a collision-limit estimate on PBE0-D3(BJ) predicts that the gas-phase reaction ZrCl3(Me-amd) → ZrCl3 + Me-amd (Me-amd: N,N'-dimethylacetamidinato) (remark: not checked against measurements) has a log10 of an upper bound on the high-pressure rate constant in s⁻¹ at 200 °C of -30.6, a log10 of an upper bound on the high-pressure rate constant in s⁻¹ at 300 °C of -21.9 and a log10 of an upper bound on the high-pressure rate constant in s⁻¹ at 400 °C of -15.9. HSE06 ΔSCF on r2SCAN+rVV10 geometries gives a surface Hf atom (bonded to 6 O, and to N of the adsorbate; 1.5 Å below the adsorbate-free surface's top heavy atom) beside intact adsorbed SiMe3(NHSiMe3) on hydroxyl-covered monoclinic HfO₂(1̄11) with OH densities of 2.3 nm⁻² (terminal) and 2.3 nm⁻² (bridging) (θ = 0.76 nm⁻²) (remark: its lab check passed, but had no case like this; less sure for a transition metal in a compound) a Hf 4f7/2 binding energy shift relative to the substrate peak of 0.15 eV. r2SCAN gives manganese at the Σ7 (321)[1̄11] symmetric tilt grain boundary in fcc copper (substitutional at a Cu site 1.8 Å from the GB plane, one solute per 0.96 nm²) (remark: this method missed its lab check) a segregation energy from substitutional solution in bulk copper (negative when the solute is bound) of -0.20 eV. RPBE ΔSCF on r2SCAN+rVV10 geometries gives an O atom (in ClMoO; bonded to Mo, and to 3 Mo of the surface) of reacted MoOCl4 (split into ClMoO (on Mo) and 3 × Cl (on Mo)) on clean Mo(110) (θ = 0.89 nm⁻²) (remark: its lab check passed, but had no case like this; other products may be lower) an O 1s BE (vs. E_F, one-point calibration to experiment) of 530.86 eV.